Calculated properties

clean Mo(110) compared with amorphous SiO2 with an OH density of 4.1 nm⁻², initial uptake of bis(ethylbenzene)molybdenum after the inhibitor (dimethylamino)trimethylsilane (100 Pa; a full layer wherever it stays), precursor at 10 Pa by transition-state theory on optB88-vdW//r2SCAN+rVV10 (no better than guessing on published processes) (remark: r2SCAN+rVV10 missed its lab check on sticking probabilities; first steps on ideal surfaces, not a film's selectivity; one patch of a glass that a learned potential made; the limits are for a further step that takes 1 s or no time; the slab has a lower form; this approach missed its lab check on selectivity; uptake on Mo(110) is rough; uptake on SiO2 is rough) => minimum log10 ratio of the uptake rate on Mo(110) to that on SiO2 at 150 °C 27.5, minimum log10 ratio of the uptake rate on Mo(110) to that on SiO2 at 250 °C 22.2, upper limit of log10(R_Mo(110)/R_SiO2) for uptake at 150 °C 36.4, upper limit of log10(R_Mo(110)/R_SiO2) for uptake at 250 °C 32.0